RPBE//rev-vdW-DF2 predicts that cyclo[C(O)CCHCHCHCCH2CH2] adsorbed on Rh(211) (remark: the same calculation in rev-vdW-DF2 missed its lab check) has a formation energy E_f with respect to gaseous H2O, CH4 and H2 of 10.60 eV.
DD-PBE0 predicts that an interstitial O2 molecule in amorphous InGaZnO4 (cooled at 3 K/ps) (at a site beside a void where it rests at charge 0 as a triplet O2 molecule, with O bonded to Zn at 2.43 Å, and O bonded to no metal, Fermi level at the conduction band minimum, against O2 gas) (remark: a learned potential made the glass; not checked against measurements, and a related check on crystals missed; without dispersion; one site in one model) has an energy required to form the defect in charge state -1 of -0.05 eV and an energy required to form the defect in charge state -2 of -1.02 eV.
PBEsol on r²SCAN geometries gives a neutral W vacancy in WSi2 (I4/mmm) (rich limits set by the pure elements or spontaneous vacancies, ignoring other compounds) (remark: not checked against measurements; may not be converged with the cell's size) an E_f (W-rich) of 3.14 eV and an E_f (Si-rich) of 1.80 eV.
HISS predicts that an O vacancy near the interface of amorphous HfO2 on amorphous Al2O3 (3.1 Å into the amorphous Al2O3 from interface 2, at a site bonded to 3 Al, Fermi level at the VBM of amorphous HfO2, against O2 molecules) (remark: one site in one model; not checked against measurements) has a formation energy of the +1 charge state of 2.51 eV and a formation energy of the 0 charge state of 6.69 eV.